Computed values

r2SCAN meta-GGA run on amorphous In-Ga-O with In:Ga = 1:1, O atom (bonded to 1 In and 2 Ga; 3.18 Å from the defect) at an O vacancy (charge +2; the missing O was bonded to 1 In and 2 Ga; nearest metals Ga at 1.8 Å, Ga at 2.3 Å, In at 2.5 Å, In at 3.1 Å and In at 3.4 Å) (remark: not checked against measurements; a learned potential made the glass; without the cell's charged background, about 0.2 eV higher per unit of positive charge; with the core hole its sign may differ) finished: initial-state O 1s core-level binding energy shift relative to the O average in the defect-free film = 0.00 eV, initial-state oxygen 1s core-electron binding energy minus that of the same atom without the defect = 0.09 eV
HSE06 ΔSCF on r²SCAN+rVV10 geometries run on bare 4H-polytype SiC(11-20), surface C atom (bonded to 3 Si, and to C of the adsorbate; level with the adsorbate-free surface's top heavy atom) beside intact adsorbed acetylacetone (enol), adsorbed at a surface density of 0.93 × 10¹⁴ per cm² (remark: at best metastable, as a reacted form is lower) finished: EB(C 1s) (adsorbate-free surface E_vac = 0, calibrated to one experimental line) = 288.34 eV, C 1s binding energy shift relative to the substrate peak = 0.44 eV
rev-vdW-DF2 run on α-cristobalite SiO2(101) with a single-silanol density of 4.9 nm⁻², band of the torsion of OH bonded to Si (one mode per cell) at the reacting site before the step O-Hf(OMe)3* → O-HfH(OMe)2* + H2C=O (earlier: Hf(OMe)4 monomer binds at O-H and loses OMe as MeOH), lateral cell size 1.6 nm² (remark: such values missed their lab check in r2SCAN+rVV10) finished: harmonic wavenumber = 761 cm^-1
HSE06 hybrid DFT run on beta-Si3N4, C_Si-V_N, 3-coordinate N site, mean N–Si bond length 1.73 Å, spin-only moments 1 μB (charge +2) and 0 μB (charge +1) (remark: one charge is never the lowest (negative U); from an extrapolated curve; such barriers missed their lab check, and real ones can be far lower) finished: nonradiative electron capture barrier in the Marcus approximation, charge state +2 before capture = 2.43 eV, Eb (Marcus), hole capture, q = +1 = 0.22 eV
LAK on r²SCAN geometries run on α-Ga2O3 (R-3c) with Hf/(Hf+Ga) = 6.25% (2.6×10²¹ cm⁻³), periodic charge-neutral doping, pristine r2SCAN lattice constants, SOC not included (remark: the same calculation in HSE06 missed its lab check) finished: Fermi level relative to the valence band maximum = 5.729 eV, m*_opt (electrons) = 0.588 m0, unscreened Drude plasma energy = 2.46 eV
rev-vdW-DF2 run on H-covered Si(001)-2×1, band of the Ge-B stretch of BH2 bonded to two Ge (the lower in wavenumber of 2 such; one mode per cell) at the reacting site after the step BH3(g) + H* → BH2* + H2(g) (at a surface Ge atom next to Ge), 2.4 nm² cell (remark: not checked against measurements; the product may have lower forms) finished: infrared intensity per cell for polarization perpendicular to the surface = 0.0 km/mol
r2SCAN meta-GGA run on amorphous In-Ga-O with In:Ga = 1:5, O atom (bonded to 3 Ga; 3.85 Å from the defect) at interstitial H (charge -1; as a hydroxyl; nearest metals Ga at 2.3 Å, Ga at 2.5 Å, Ga at 2.6 Å, Ga at 2.7 Å and Ga at 2.7 Å) (remark: such values missed their lab check; a learned potential made the glass; metals trap two of the electrons, and in HSE06 such forms are almost never as stable as charge +1; includes a lasting rearrangement of the glass) finished: ¹⁷O quadrupole coupling constant (C_Q) = 4.50 MHz, ηQ = 0.32
DD-RSH-CAM run on tetragonal PbTiO3, Ca_Ti (remark: a further charge may be stable) finished: most positive stable charge = 0.00 e, lowest thermodynamically stable charge state = -2 e
DD-PBE0 on HSE06 geometries run on diamond (C), Ge_C-V_C, charge 0, spin 1, about D3d symmetry, nucleus: C with 3 C at 1.51 to 1.53 Å and 1 Ge at 2.02 Å, with the most spin, mean of 6 alike finished: A_iso(¹³C) = 42.9 MHz, axial component b of the carbon-13 hyperfine tensor (A∥ = a + 2b) = 13.6 MHz, atomic spin population (Voronoi partitioning) = 0.233 electrons
r²SCAN with a full core hole run on amorphous Ga-Zn-O with Ga:Zn = 2:1, O atom (neighbours Ga at 1.84 Å (which has 4 O), Ga at 1.94 Å (5 O), Zn at 2.03 Å (5 O), Zn at 2.15 Å (5 O)), no defects, quench #2, broadening = 1 eV, energy calibrated to expt. ZnO peak (remark: such values missed their lab check; a learned potential made the glass) finished: E_onset (O K-edge, σ = 0.25 Mb) = 532.79 eV, center of gravity of the O K-edge absorption from 528 to 548 eV = 539.07 eV, energy position of peak 1 of 3 in the O K-edge X-ray absorption near-edge structure = 534.9 eV, energy of the 2nd of 3 peaks in the O K-edge XANES = 537.5 eV, energy of the 3rd of 3 peaks in the O K-edge XAS spectrum = 541.4 eV
RPBE//r²SCAN+rVV10 run on initially bare tetragonal SrTiO3(001), TiO2-ended, after replacing 7.4 O per nm² by S, reaction O(surface) + H2S(g) → S(surface) + H2O(g), lateral cell area of 1.21 nm² (remark: not checked against measurements; a rebuilt layer, which a real surface needn't reach) finished: mean ΔE_rxn from zero up to this coverage = 0.06 eV, coverage-averaged reaction energy, 5.0 nm⁻² → this coverage = 0.56 eV
r2SCAN meta-GGA run on tin volume diffusion in crystalline fcc iridium (remark: this method missed its lab check) finished: diffusion activation energy Q, including any defect formation = 3.88 eV
HISS run on NH2-treated Si dangling bond (N3 back-bonded) near the Si3N4/GaN interface on the polar faces, N-face (000-1) GaN/a-Si3N4 interface 2, 1.0 Å into the Si3N4 (remark: one site in one model; the site was built around H, so may be tight; a lower structure may be missing; not checked against measurements) finished: passivation reaction energy (negative if exothermic) exchanging atoms with N2 molecules and H2 molecules at a Fermi level at mid-gap of GaN = -1.75 eV, passivation ΔE (exothermic negative) for reaction with NH3 giving off 1/2 H2, Fermi level at gap center of GaN = -0.52 eV
HSE06 on r²SCAN geometries run on amorphous In-Ga oxide (In:Ga = 3:1), O atom (neighbours Ga at 1.88 Å (which has 3 O), In at 2.20 Å (6 O), In at 2.20 Å (5 O), In at 2.26 Å (6 O); 3.41 Å from the defect) at an O vacancy holding one H (charge -1; as H on metal; the missing O was bonded to 3 In and 1 Ga; nearest metals Ga at 1.7 Å, In at 1.9 Å, In at 2.4 Å, In at 2.5 Å and In at 3.6 Å) (remark: such values missed their lab check; a learned potential made the glass; it may ionize in a larger cell; metals trap two of the electrons, and in HSE06 such forms are almost never as stable as charge +1) finished: ¹⁷O quadrupole coupling constant (C_Q) = -1.77 MHz, ηQ = 0.66
r2SCAN meta-GGA run on zincblende BP, Sr_B finished: Q_Bader(Sr), q = +1 = 1.21 e, Q_Bader(Sr), q = 0 = 1.21 e, Q_Bader(Sr), q = -1 = 1.21 e
ωB97M-V//r²SCAN+rVV10 run on fluorinated m-HfO2(-111) with 18.3 F/nm², reaction Hf* + 4 F* + 2 HCl(g) → Hf vacancy + HfF2Cl2(g) + 2 HF(g) at a top Hf atom (originally bonded to 6 F; already out on the surface, 6.3 Å from its lattice site), restructured surface, 1.31 nm² supercell (remark: r2SCAN+rVV10 missed its lab check on which materials etch; the surface has many rebuilt forms, and lower ones may exist; the surface is metastable, as it has a lower form) finished: net reaction energy per atom removed = 2.95 eV
ωB97X-D3(BJ) run on the reactant complex of the gas-phase protolysis MoCp2Cl2 + HCOOH → Mo(HCOO)CpCl2 + CpH, singlet finished: distance between the Mo and C atoms whose bond is broken in the reaction = 2.23 Å, Mayer bond order of the Mo–C bond broken in the reaction = 2.54, distance between the H and O atoms whose bond is broken in the reaction = 1.00 Å, Mayer bond order of the H–O bond broken in the reaction = 0.86, Mo–O separation for the bond created by the reaction = 4.04 Å, Mayer bond order of the Mo–O bond formed in the reaction = 0.00
ωB97X-D3(BJ) run on entrance-channel complex of the gas-phase Ti(CH3)Cl3 + CH3OH → Ti(CH3O)Cl3 + CH4 protolysis, singlet state finished: H–C separation for the bond created by the reaction = 3.56 Å, Mayer bond order of the H–C bond formed in the reaction = 0.00
PBE0-D3(BJ) on r²SCAN+rVV10 geometries run on a-La2Si2O7, one Ne atom (remark: not checked against measurements; a learned potential made the glass; in some cells the energy may include a settling of the glass, or the top is approximate, as no saddle converged, or the gas only turns or shifts at the saddle) finished: permeation energy barrier ΔE_perm (top of the easiest pathway through the glass, with the free gas as zero), median value for 5 cells = 1.54 eV
HSE06 + one-dimensional multiphonon theory run on monoclinic HfO2, Ti_Hf-N_i, overall spin moment 1 μB when the defect charge is 0, 0 μB when it is -1 (remark: one charge is never the lowest (negative U); the host also self-traps holes; other routes probably dominate; depends on where the coupling is taken; such values missed their lab check badly, and real capture can be far faster) finished: hole trapping cross-section at 300 K, direct multiphonon mechanism, trap charge -1 before capture = 1.3e-19 cm², hole trapping cross-section at 150 K, direct multiphonon mechanism, trap charge -1 before capture = 7.7e-20 cm², hole trapping cross-section at 450 K, direct multiphonon mechanism, trap charge -1 before capture = 2.7e-19 cm², hole capture coefficient Cp at 300 K by direct multiphonon capture, initial charge state -1 = 8.6e-13 cm³/s, apparent activation energy Eσ for hole capture at charge -1, from the cross-section near 300 K = 0.04 eV
harmonic transition-state theory on r²SCAN+rVV10//rev-vdW-DF2 run on elementary step SiH2Cl2* → SiHCl2* + H* on the Si termination of tetragonal WSi2(112) at 12.9 nm⁻² O precoverage, simulation cell of 1.24 nm² in the surface plane (remark: the same calculation in rev-vdW-DF2 missed its lab check on clean surfaces' barriers; the surface itself rearranges; the barrier may be too high, as the path starts above the reactants' lowest state; the layer rearranges into a higher form than its reference, and a lower one may exist; may include a further rebuilding of the surface) finished: log10 kf(200 °C) in s⁻¹ = -8.8, log10 kf(300 °C) in s⁻¹ = -5.2, log10 kf(400 °C) in s⁻¹ = -2.7, log10 kb (s⁻¹ per site, unit coverages) at 300 °C = -8.3
LAK on r²SCAN geometries run on Si3Ge (P-4m2) with Ti on 2.08% of the Si sites (7.5×10²⁰ cm⁻³), ordered alloy, periodic array of neutral dopants, site beside 2 Si and 2 Ge, at the undoped r2SCAN lattice, no spin-orbit coupling (remark: not checked against measurements) finished: energy of the conduction-band valley on the Γ→Z line at 0.33 of its length relative to the CB minimum, undoped host = 0.156 eV
r²SCAN + transition-state theory run on substitutional fluorine impurity (F_O) in amorphous In-Ga-Zn-O of composition In:Ga:Zn = 2:2:1, averaged over sites (remark: a learned potential made the glass; not checked against measurements; a lower hop is often missed; one hop doesn't show how mobile it is) finished: lg of the lowest-barrier F migration-hop rate in s⁻¹, charge +1, at 100 °C = -8.6, lg of the lowest-barrier F migration-hop rate in s⁻¹, charge +1, at 250 °C = -2.3, lg of the lowest-barrier F migration-hop rate in s⁻¹, charge +1, at 400 °C = 1.1
r²SCAN+rVV10 run on 3-atom Ta cluster on bare C54-TiSi2(001), best structure found, including reacted configurations (remark: may include a change of the surface itself; it reacts with the surface, and a lower structure may well be missing; the thin slab distorts; the surface is metastable, as it has a lower form) finished: closest Ta···Ta contact within the cluster = 2.74 Å, d_min to surface Si = 2.43 Å, Q_Bader of the cluster = 1.99 e, Hirshfeld-partitioned net spin moment on the supported cluster = 0.0 μ_B, cluster/support interaction energy with the isolated cluster kept at its adsorbed geometry (positive for attraction) = 18.96 eV